Computed values

- amorphous In-Ga-Zn oxide (In:Ga:Zn = 3:1:1), In atom (bonded to 5 O; to 6 O without the defect; 2.23 Å from the defect) at an O vacancy (charge +2; the missing O was bonded to 3 In and 1 Zn; nearest metals In at 2.2 Å, In at 2.4 Å, Zn at 2.7 Å, In at 2.7 Å and Zn at 2.9 Å): r²SCAN (remark: not checked against measurements; a learned potential made the glass; without the cell's charged background, about 0.2 eV higher per unit of positive charge; with the core hole its sign may differ) ΔE_B(In 1s, initial state) with respect to the pristine-film In average 0.55 eV, initial-state indium 1s core-electron binding energy minus that of the same atom without the defect 0.65 eV
- amorphous indium gallium zinc oxide with an atomic ratio of In:Ga:Zn = 4:1:1, In atom (bonded to 6 O; 2.67 Å from the defect) at two interstitial H from a split H2 (charge 0; as one H on metal and a hydroxyl; the metals nearest to either H are In at 1.8 Å, In at 2.6 Å, In at 2.6 Å, In at 2.6 Å and In at 2.7 Å): r²SCAN (remark: not checked against measurements; a learned potential made the glass; with the core hole its sign may differ) ΔE_B(In 1s, initial state) with respect to the pristine-film In average 0.20 eV, initial-state indium 1s core-electron binding energy minus that of the same atom without the defect 0.06 eV
- amorphous In2O3, In atom (bonded to 5 O; 3.36 Å from the defect) at an O vacancy holding one H (charge +1; as H on metal; the missing O was bonded to 4 In; nearest metals In at 2.3 Å, In at 2.4 Å, In at 2.5 Å, In at 2.6 Å and In at 3.5 Å): r²SCAN (remark: not checked against measurements; a learned potential made the glass; without the cell's charged background, about 0.2 eV higher per unit of positive charge; with the core hole its sign may differ) ΔE_B(In 1s, initial state) with respect to the pristine-film In average -0.16 eV, initial-state indium 1s core-electron binding energy minus that of the same atom without the defect 0.07 eV
- amorphous In-Zn oxide (In:Zn = 1:1), In atom (bonded to 4 O; 3.73 Å from the defect) at interstitial H (charge -1; as H on metal; nearest metals In at 1.8 Å, In at 2.7 Å, Zn at 2.9 Å, In at 2.9 Å and Zn at 3.5 Å): r²SCAN (remark: not checked against measurements; a learned potential made the glass; the structure isn't a minimum in HSE06; usually not the lowest form at this charge; without the cell's charged background, about 0.2 eV higher per unit of positive charge; with the core hole its sign may differ) ΔE_B(In 1s, initial state) with respect to the pristine-film In average 0.02 eV, initial-state indium 1s core-electron binding energy minus that of the same atom without the defect 0.02 eV
- a-InZnO (In:Zn = 2:1), In atom (bonded to 6 O; 3.66 Å from the defect) at interstitial H (charge -1; as H on metal; nearest metals Zn at 1.9 Å, In at 2.0 Å, Zn at 2.1 Å, Zn at 2.8 Å and In at 3.3 Å): r²SCAN (remark: not checked against measurements; a learned potential made the glass; usually not the lowest form at this charge; without the cell's charged background, about 0.2 eV higher per unit of positive charge; with the core hole its sign may differ) ΔE_B(In 1s, initial state) with respect to the pristine-film In average 0.04 eV, initial-state indium 1s core-electron binding energy minus that of the same atom without the defect -0.05 eV
- a-InZnO (In:Zn = 1:2), In atom (bonded to 5 O; 2.75 Å from the defect) at interstitial H (charge +1; as a hydroxyl; nearest metals Zn at 2.3 Å, Zn at 2.5 Å, In at 2.7 Å, In at 2.7 Å and In at 2.7 Å): r²SCAN (remark: not checked against measurements; a learned potential made the glass; without the cell's charged background, about 0.2 eV higher per unit of positive charge; with the core hole its sign may differ) ΔE_B(In 1s, initial state) with respect to the pristine-film In average 0.41 eV, initial-state indium 1s core-electron binding energy minus that of the same atom without the defect 0.15 eV
- amorphous In-Ga-Zn oxide (In:Ga:Zn = 2:1:1), In atom (with a share of the trapped electrons; neighbours O at 2.17, 2.18, 2.20, 2.37 and 2.37 Å; nearest metal In at 2.86 Å; 2.74 Å from the defect) at interstitial H (charge -1; as a hydroxyl; nearest metals Zn at 2.6 Å, Ga at 2.7 Å, In at 2.7 Å, In at 2.7 Å and Zn at 3.1 Å): r²SCAN (remark: not checked against measurements; a learned potential made the glass; it may ionize in a larger cell; metals trap two of the electrons, and in HSE06 such forms are almost never as stable as charge +1; without the cell's charged background, about 0.2 eV higher per unit of positive charge; with the core hole its sign may differ) ΔE_B(In 1s, initial state) with respect to the pristine-film In average 0.32 eV, initial-state indium 1s core-electron binding energy minus that of the same atom without the defect 0.28 eV
- amorphous indium gallium zinc oxide with an atomic ratio of In:Ga:Zn = 2:3:1, In atom (bonded to 5 O; 3.28 Å from the defect) at an O vacancy (charge 0; the missing O was bonded to 1 In, 1 Ga and 1 Zn; nearest metals In at 1.8 Å, Ga at 2.0 Å, Zn at 2.2 Å, In at 3.3 Å and In at 3.5 Å): r²SCAN (remark: not checked against measurements; a learned potential made the glass; includes a lasting rearrangement of the glass; with the core hole its sign may differ) ΔE_B(In 1s, initial state) with respect to the pristine-film In average -0.06 eV, initial-state indium 1s core-electron binding energy minus that of the same atom without the defect -0.21 eV
- amorphous indium gallium zinc oxide with an atomic ratio of In:Ga:Zn = 2:1:3, In atom (bonded to 5 O; 3.37 Å from the defect) at interstitial H (charge +1; as a hydroxyl; nearest metals Zn at 2.3 Å, Zn at 2.5 Å, Zn at 2.5 Å, Zn at 2.6 Å and Ga at 2.8 Å): r²SCAN (remark: not checked against measurements; a learned potential made the glass; without the cell's charged background, about 0.2 eV higher per unit of positive charge; with the core hole its sign may differ) ΔE_B(In 1s, initial state) with respect to the pristine-film In average -0.06 eV, initial-state indium 1s core-electron binding energy minus that of the same atom without the defect 0.06 eV
- a-InZnO (In:Zn = 5:1), In atom (with a share of the trapped electrons; neighbours O at 2.06, 2.14 and 2.21 Å; nearest metal In at 2.94 Å; 1.52 Å from the defect) at an O vacancy with one H 2.8 Å away (charge -1; as H on metal; the missing O was bonded to 3 In; the metals nearest to the vacant site are In at 1.5 Å, In at 1.9 Å, In at 2.3 Å, In at 2.8 Å and In at 3.4 Å): r²SCAN (remark: not checked against measurements; a learned potential made the glass; metals trap two of the electrons, and in HSE06 such forms are almost never as stable as charge +1; without the cell's charged background, about 0.2 eV higher per unit of positive charge; with the core hole its sign may differ) ΔE_B(In 1s, initial state) with respect to the pristine-film In average 0.72 eV, initial-state indium 1s core-electron binding energy minus that of the same atom without the defect 0.69 eV
- amorphous In-Ga oxide (In:Ga = 1:5), In atom (bonded to 6 O; 3.98 Å from the defect) at an O vacancy holding two H (charge +2; as one H on metal and a hydroxyl; the missing O was bonded to 1 In and 2 Ga; nearest metals Ga at 1.8 Å, Ga at 1.9 Å, In at 2.5 Å, Ga at 3.2 Å and Ga at 3.6 Å): r²SCAN (remark: not checked against measurements; a learned potential made the glass; without the cell's charged background, about 0.2 eV higher per unit of positive charge; with the core hole its sign may differ) ΔE_B(In 1s, initial state) with respect to the pristine-film In average 0.39 eV, initial-state indium 1s core-electron binding energy minus that of the same atom without the defect 0.22 eV
- amorphous indium gallium zinc oxide with an atomic ratio of In:Ga:Zn = 1:1:4, In atom (bonded to 4 O; to 5 O without the defect; 2.14 Å from the defect) at an O vacancy (charge 0; the missing O was bonded to 1 In, 1 Ga and 2 Zn; nearest metals Ga at 1.6 Å, Zn at 1.7 Å, In at 2.1 Å, Zn at 2.6 Å and Ga at 3.3 Å): r²SCAN (remark: not checked against measurements; a learned potential made the glass; with the core hole its sign may differ) ΔE_B(In 1s, initial state) with respect to the pristine-film In average 0.70 eV, initial-state indium 1s core-electron binding energy minus that of the same atom without the defect 0.41 eV
- a-InGaO (In:Ga = 2:1), In atom (bonded to 5 O; 3.49 Å from the defect) at an O vacancy holding one H (charge -1; as H on metal; the missing O was bonded to 2 In and 1 Ga; nearest metals Ga at 1.6 Å, In at 1.9 Å, In at 2.4 Å, In at 3.1 Å and Ga at 3.1 Å): r²SCAN (remark: not checked against measurements; a learned potential made the glass; metals trap two of the electrons, and in HSE06 such forms are almost never as stable as charge +1; without the cell's charged background, about 0.2 eV higher per unit of positive charge; with the core hole its sign may differ) ΔE_B(In 1s, initial state) with respect to the pristine-film In average 0.04 eV, initial-state indium 1s core-electron binding energy minus that of the same atom without the defect -0.09 eV
- amorphous In-Ga oxide (In:Ga = 1:2), In atom (bonded to 6 O; 2.95 Å from the defect) at interstitial H (charge +1; as a hydroxyl; nearest metals Ga at 2.3 Å, In at 2.4 Å, In at 2.6 Å, Ga at 2.7 Å and In at 2.9 Å): r²SCAN (remark: not checked against measurements; a learned potential made the glass; without the cell's charged background, about 0.2 eV higher per unit of positive charge; with the core hole its sign may differ) ΔE_B(In 1s, initial state) with respect to the pristine-film In average 0.12 eV, initial-state indium 1s core-electron binding energy minus that of the same atom without the defect -0.14 eV
- a-InGaZnO4 at a low density of 5.24 g/cm³, In atom (with a share of the trapped electrons; neighbours O at 2.14, 2.14, 2.14 and 2.61 Å; nearest metal In at 2.86 Å; 1.62 Å from the defect) at an O vacancy with one H 2.6 Å away (charge -1; as H on metal; the missing O was bonded to 2 In and 2 Zn; the metals nearest to the vacant site are In at 1.6 Å, In at 2.0 Å, Zn at 2.2 Å, Zn at 2.3 Å and Ga at 3.4 Å): r²SCAN (remark: not checked against measurements; a learned potential made the glass; metals trap two of the electrons, and in HSE06 such forms are almost never as stable as charge +1; without the cell's charged background, about 0.2 eV higher per unit of positive charge; with the core hole its sign may differ) ΔE_B(In 1s, initial state) with respect to the pristine-film In average -0.25 eV, initial-state indium 1s core-electron binding energy minus that of the same atom without the defect 0.12 eV
- amorphous In-Ga-Zn oxide (In:Ga:Zn = 10:1:1), In atom (bonded to 4 O; to 5 O without the defect; 3.34 Å from the defect) at an O vacancy (charge +2; the missing O was bonded to 2 In and 1 Zn; nearest metals In at 2.4 Å, Zn at 2.5 Å, In at 2.6 Å, In at 3.3 Å and In at 3.6 Å): r²SCAN (remark: not checked against measurements; a learned potential made the glass; the structure isn't a minimum in HSE06; includes a lasting rearrangement of the glass; without the cell's charged background, about 0.2 eV higher per unit of positive charge; with the core hole its sign may differ) ΔE_B(In 1s, initial state) with respect to the pristine-film In average 0.54 eV, initial-state indium 1s core-electron binding energy minus that of the same atom without the defect -0.12 eV